| Compound | Space group | Theory | Remark | Result |
|---|---|---|---|---|
| BaK2O12Pu3 | P-1 | r²SCAN+U | - | average net Bader charge per K atom 0.91 e; average net Bader charge per Ba atom 1.65 e; average net Bader charge per Pu atom 2.76 e; average net Bader charge per O atom -0.98 e |
| ZrNiH | Cmcm | r2SCAN | - | ρλ product along the least favorable axis 32.1 ×10⁻¹⁶ Ω m² |
| H4RbRh | P-1 | r2SCAN | - | electron effective mass 1.00 m_0 |
| DyMoNa2O8P | Ibca | r2SCAN | 4f levels left out | energy above hull (E_hull) 22 meV per atom; density 4.13 g cm⁻³ |
| AuPd14Sc | P4/mmm | r2SCAN | - | 3d orbital population per Sc atom (occupied states) 1.6; occupied Sc 3d band centre relative to E_F -2.74 eV; 4d orbital population per Pd atom (occupied states) 9.3; occupied Pd 4d band centre relative to E_F -2.45 eV; 5d orbital population per Au atom (occupied states) 9.7; occupied Au 5d band centre relative to E_F -4.17 eV |
| BaSrAm2O6 | P21/m | r2SCAN | - | magnitude of C_Q(Sr) 47.8 MHz; maximum strontium nuclear quadrupole resonance (NQR) frequency 7.95 MHz |
| TbCuPb | P63mc | r2SCAN | - | average net Bader charge per Tb atom 1.51 e; average net Bader charge per Cu atom -0.52 e; average net Bader charge per Pb atom -0.99 e |
| TiV2Co | Immm | r2SCAN | - | λ at the reflectance dip 440 nm; dip reflectance 55 % |
| Br6CrKTl2 | R-3 | r²SCAN+U+rVV10 | - | V_zz(Cr) -0.01 ×10²¹ V/m²; η of the EFG at Cr 0.00; magnitude of C_Q(Cr) 0.036 MHz; maximum chromium nuclear quadrupole resonance (NQR) frequency 0.018 MHz; V_zz(Br) 22.9 ×10²¹ V/m²; η of the EFG at Br 0.19 |
| Ca4NiPt | C2/c | r2SCAN | - | magnitude of the Ni spin magnetic moment with spin-orbit coupling 0.19 μB; net spin moment μ_S from a spin-orbit calculation 0.12 μB per formula unit |
| C5H5Cl2CuNO | P21/c | HSE06 | - | theoretical minimum direct band gap 3.18 eV |
| Al7Cu5Eu | Imm2 | r2SCAN | - | electronic density of states at the Fermi level N(E_F) 0.29 per eV per atom |
| AsCoNi | P4/nmm | r2SCAN | - | bare Drude plasma energy 2.43 eV; first (lowest) plasmon energy 19.29 eV; −ε_1/ε_2 at 633 nm 0.10; solar absorptance of an opaque sample 43 %; visible light transmittance of a 10 nm film 24 %; mean imaginary dielectric constant ε₂ due to interband transitions at wavelengths of 800 to 2500 nm 40 |
| Bi3Pd4SnSr2 | P-4m2 | r²SCAN+rVV10 | - | ⟨V_Bader⟩(Sr) 20.3 Å^3; ⟨V_Bader⟩(Pd) 23.6 Å^3; ⟨V_Bader⟩(Sn) 25.4 Å^3; ⟨V_Bader⟩(Bi) 28.3 Å^3 |
| Cd2Li2O6Te | C2/m | r2SCAN | - | average net Bader charge per Li atom 0.91 e; average net Bader charge per Cd atom 1.31 e; average net Bader charge per Te atom 3.33 e; average net Bader charge per O atom -1.29 e |
| Au2Ba6ORh | P21/c | r2SCAN | - | V_zz(Rh) -1.77 ×10²¹ V/m²; η of the EFG at Rh 0.54; V_zz(O) 1.29 ×10²¹ V/m²; η of the EFG at O 0.42; magnitude of C_Q(O) 0.797 MHz; maximum oxygen nuclear quadrupole resonance (NQR) frequency 0.231 MHz |